Calculated properties

| compound | system | functional | remark | result |
|---|---|---|---|---|
| bare TiN(100) surface | MoO2Cl2 adsorbed on a full inhibitor layer of 1,3-diisopropylimidazol-2-ylidene (bound by IiPr → C9H15N2* + ½ H2; 1.7 per nm²), less one molecule per cell,, 1.78 nm² cell, gas at 10 Pa | transition-state theory on optB88-vdW//r2SCAN+rVV10 | not checked against measurements; its electronic state is in doubt; with estimated vibrations | log10 of the equilibrium fractional coverage by the intact molecule, ignoring reactions (400 °C) 0.0 |
| methylated amorphous SiO2 with 2.8 Si-CH3/nm² and 1.4 OH/nm² (model of SiOCH) | dicarbonyl(cyclopentadienyl)cobalt adsorbed on a full inhibitor layer of acetic acid (bound by AcOH + OH* → C2H3O2* + H2O; 0.7 per nm²), 1.45 nm² cell, gas at 10 Pa | transition-state theory on rev-vdW-DF2//r2SCAN+rVV10 | not checked against measurements; one patch of a glass that a learned potential made; the slab may have a lower form; with estimated vibrations | log10 of the equilibrium fractional coverage by the intact molecule, ignoring reactions (250 °C) -8.4 |
| Si(100)-(2×1), with one NH2 and one H on each dimer, and every NH2 on the same side of the row | reaction Ru(tmm)(CO)3 → Ru(tmm)(CO)2* + CO (Ru(tmm)(CO)3 = tricarbonyl(trimethylenemethane)ruthenium) at a full inhibitor layer of butanethiol (bound by BuSH + NH2* → C4H9S* + NH3; 3.4 per nm²), 1.18 nm² cell, gas at 10 Pa | transition-state theory on HSE06-D3(BJ)//r2SCAN+rVV10 | not checked against measurements; a higher saddle may lie on the way; with estimated vibrations | log10 of the rate constant of the reaction from the adsorbed state in s⁻¹ (250 °C) -9.4 |
| (0001) surface of wurtzite CoO bearing 5.7 bridging OH groups per square nanometre, representing cobalt native oxide | reaction O-H* + HfCp(NMe2)3 → O-Hf(NMe2)3* + CpH (HfCp(NMe2)3 = (cyclopentadienyl)tris(dimethylamido)hafnium), 1.40 nm² cell, gas at 10 Pa | transition-state theory on HSE06-D3(BJ)//r2SCAN+rVV10 | r2SCAN+rVV10 missed its lab check on sticking probabilities; a higher saddle may lie on the way; a lower path may exist; includes a rearrangement of the surface; with estimated vibrations | log10 of the net rate per site in s⁻¹, ignoring competing reactions (150 °C) 1.0; log10 of the net rate per site in s⁻¹, ignoring competing reactions (250 °C) -0.3; log10 of the net rate per site in s⁻¹, ignoring competing reactions (350 °C) -1.3; log10 of the net rate per site in s⁻¹, ignoring competing reactions (450 °C) -1.9 |
| a-HfO2 surface covered with fluorine at 6.7 atoms/nm² | (cyclopentadienyl)tris(dimethylamido)hafnium adsorbed, 1.19 nm² cell | transition-state theory on rev-vdW-DF2//r2SCAN+rVV10 | not checked against measurements; one patch of a glass that a learned potential made; the slab has a lower form | Arrhenius activation energy of molecular desorption (250 °C) 1.57 eV; log10 of the rate constant of molecular desorption in s⁻¹ (150 °C) 4.4; log10 of the rate constant of molecular desorption in s⁻¹ (250 °C) 8.0; log10 of the rate constant of molecular desorption in s⁻¹ (350 °C) 10.4; log10 of the rate constant of molecular desorption in s⁻¹ (450 °C) 12.1 |
| bare W(110) slab | HfCl4 adsorbed on a full inhibitor layer of butanethiol (bound by BuSH → C4H9S* + ½ H2; 6.1 per nm²), less one molecule per cell,, 1.48 nm² cell, gas at 10 Pa | transition-state theory on optB88-vdW//r2SCAN+rVV10 | not checked against measurements; the reference layer relaxed to a lower form; with estimated vibrations | log10 of the equilibrium fractional coverage by the intact molecule, ignoring reactions (250 °C) -7.8 |
| bare Cu(111) | reaction Cu-[C4H11Si]* + HfCl4 → Cu-HfCl3* + [C4H11Si]Cl at a full inhibitor layer of butylsilane (bound by SiH3(nBu) → SiC4H11* + ½ H2; 6.1 per nm²), less one molecule per cell,, 1.48 nm² cell, gas at 10 Pa | transition-state theory on rev-vdW-DF2//r2SCAN+rVV10 | not checked against measurements; from a constrained structure, not a true saddle; with estimated vibrations | log10 of the net rate per site in s⁻¹, ignoring competing reactions (150 °C) -24.0; log10 of the net rate per site in s⁻¹, ignoring competing reactions (250 °C) -19.4; log10 of the net rate per site in s⁻¹, ignoring competing reactions (350 °C) -16.3 |
| bare Mo(110) | reaction InCp → C5H4In* + H* (by C-H scission; InCp = (cyclopentadienyl)indium) at a full inhibitor layer of butanethiol (bound by BuSH → C4H9S* + ½ H2; 5.9 per nm²), less one molecule per cell,, 1.54 nm² cell | r2SCAN+rVV10 | not checked against measurements; from a constrained structure, not a true saddle; the top may be a constrained point on the way into the layer | transition-state energy (relative to the separated reactants) 0.22 eV; shift of the transition-state energy by the inhibitor (inhibited less uninhibited surface, each at its best site) 2.60 eV |